Computed values

Q: What does PET-OMat-S (machine-learned potential) give for manganese monoselenide (MnSe) [No. 194] (+1% uniaxial strain along [0001]) (remark: without LO-TO splitting)?
A: The highest-frequency Γ mode without LO–TO splitting is 186 cm^-1.